| compound | system | theory | remark | electron affinity (EA) [eV] |
|---|---|---|---|---|
| MoWS3Se | two-dimensional crystal, in-plane uniaxial ε = +1%, ⊥ shortest lattice translation | mTASK | doubtful | 4.02 |
| WSeTe | sheet | PBEsol | doubtful | 3.20 |